DFT results

We ran GGA-PBEsol on Zr6TcAs2 (P-62m) and found that its density is 7.60 g cm⁻³ and its Fermi-level density of states is 0.96 per eV per atom.
We ran r²SCAN+rVV10 on Na2CdTe2 (Ibam) and found that its density is 4.48 g cm⁻³ and its cohesion energy is 2.58 eV atom⁻¹.
We ran r²SCAN+rVV10 on ScHgCl4 (P-1, triclinic) and found that its density is 4.26 g cm⁻³, its energy above the convex hull of competing phases is 16 meV per atom and its cohesion energy is 3.60 eV atom⁻¹.
When Zr4PSCl4 (P-3m1, trigonal) is calculated with vdW-DF3-opt2, the density is 4.48 g cm⁻³, the energy above the convex hull of competing phases is 83 meV per atom and the Fermi-level density of states is 0.26 per eV per atom.
When Na16PdO7 (Fm-3m) is calculated with r2SCAN meta-GGA, the density is 2.68 g cm⁻³, the energy above the convex hull of competing phases is 85 meV per atom and the cohesion energy is 2.83 eV atom⁻¹.
We ran r2SCAN meta-GGA on GaLiS2 (Pna21, orthorhombic) and found that its density is 2.91 g cm⁻³, its energy above the convex hull of competing phases is -103 meV per atom and its cohesion energy is 3.77 eV atom⁻¹. When it is measured, the density is 2.94 g/cm³ (calculated X-ray density).
We ran r²SCAN+rVV10 on Zr5Ba5Ge2S19 (C2/m, monoclinic) and found that its density is 4.17 g cm⁻³, its energy above the convex hull of competing phases is 27 meV per atom and its cohesion energy is 5.27 eV atom⁻¹.
When Pb2SbCl (R-3m) is calculated with r²SCAN+rVV10, the density is 7.60 g cm⁻³, the energy above the convex hull of competing phases is 18 meV per atom, the cohesion energy is 3.14 eV atom⁻¹ and the Fermi-level density of states is 0.00 per eV per atom.
When Pt3Ba3Si (P-62m, hexagonal) is calculated with r2SCAN meta-GGA, the density is 7.72 g cm⁻³, the cohesion energy is 4.71 eV atom⁻¹ and the Fermi-level density of states is 0.369 per eV per atom.
We ran r²SCAN+D4 on Cd2BiAs3Cl4 (Pm, monoclinic) and found that its density is 4.88 g cm⁻³ and its energy above the convex hull of competing phases is 40 meV per atom.
We ran r2SCAN meta-GGA on CrB-type AlHf and found that its density is 9.08 g cm⁻³, its energy above the convex hull of competing phases is 13 meV per atom and its Fermi-level density of states is 0.52 per eV per atom. Experiment gives it a density of 9.042 g/cm³ (X-ray).
We ran r2SCAN meta-GGA on KPt3C7N7 (C2221, orthorhombic) and found that its density is 3.96 g cm⁻³, its energy above the convex hull of competing phases is 148 meV per atom and its cohesion energy is 5.76 eV atom⁻¹.
When ScP2O6F (I-42d, tetragonal) is calculated with r2SCAN meta-GGA, the density is 2.72 g cm⁻³, the energy above the convex hull of competing phases is -11 meV per atom and the cohesion energy is 5.78 eV atom⁻¹.
When Mg3Cd (I4/mmm) is calculated with r2SCAN meta-GGA, the density is 3.55 g cm⁻³, the energy above the convex hull of competing phases is 30 meV per atom, the cohesion energy is 1.60 eV atom⁻¹ and the Fermi-level density of states is 0.36 per eV per atom.
When CsCl-type MgRh (Pm-3m) is calculated with r2SCAN meta-GGA, the density is 7.16 g cm⁻³, the energy above the convex hull of competing phases is -75 meV per atom, the cohesion energy is 4.04 eV atom⁻¹ and the Fermi-level density of states is 0.45 per eV per atom.
When Ir2FeAl (P4/mmm) is calculated with r2SCAN meta-GGA, the density is 14.45 g cm⁻³, the energy above the convex hull of competing phases is -14 meV per atom, the cohesion energy is 6.26 eV atom⁻¹ and the Fermi-level density of states is 0.36 per eV per atom.
We ran GGA-PBEsol on IrBa3N3 (P63/m, hexagonal) and found that its density is 7.02 g cm⁻³ and its Fermi-level density of states is 0.60 per eV per atom.
We ran GGA-PBE on NiLaAs (P-6m2, hexagonal) and found that its density is 7.26 g cm⁻³, its energy above the convex hull of competing phases is 12 meV per atom, its cohesion energy is 5.05 eV atom⁻¹ and its Fermi-level density of states is 0.48 per eV per atom.
We ran r²SCAN+rVV10 on Sn4Sb5Te3 (P3m1, trigonal) (non-spin-polarized) and found that its density is 6.52 g cm⁻³, its cohesion energy is 3.06 eV atom⁻¹ and its Fermi-level density of states is 0.277 per eV per atom.
When BeO (Pnnm, orthorhombic) is calculated with r2SCAN meta-GGA, the density is 3.00 g cm⁻³, the energy above the convex hull of competing phases is 12 meV per atom and the cohesion energy is 6.29 eV atom⁻¹. When BeO (P63mc) is measured, the density is 3 g/cm³ (fiber) and the cohesive energy is 6.09 eV per atom.
We ran r²SCAN+rVV10 on FeO(OH) (R3m) and found that its density is 3.99 g cm⁻³, its energy above the convex hull of competing phases is 67 meV per atom and its cohesion energy is 4.66 eV atom⁻¹. As measured, FeO(OH) (α (goethite), Pnma) has a density of 4.269 g/cm³ (X-ray).
When Cs2ZrCl6 (Fm-3m) is calculated with r²SCAN+rVV10, the density is 3.45 g cm⁻³, the energy above the convex hull of competing phases is -161 meV per atom and the cohesion energy is 4.11 eV atom⁻¹. As measured, it has a density of 3.33 g/cm³ (cubic).
We ran r2SCAN meta-GGA on Co2Mg3Ge3 (Cmcm, orthorhombic) and found that its density is 5.32 g cm⁻³, its energy above the convex hull of competing phases is 60 meV per atom, its cohesion energy is 3.46 eV atom⁻¹ and its Fermi-level density of states is 0.42 per eV per atom.
We ran r2SCAN meta-GGA on Ca4Si9O19F6 (P2, monoclinic) and found that its density is 2.69 g cm⁻³, its energy above the convex hull of competing phases is 44 meV per atom and its cohesion energy is 6.19 eV atom⁻¹.